DFT results

## Bi3GeS6 (space group Cmc21), (201) surface
r²SCAN+rVV10 results
surface energy: 0.28 J/m²

## Hf4NiP (space group I422)
DFT-r2SCAN results
shear modulus: 53 GPa
Young's modulus: 143 GPa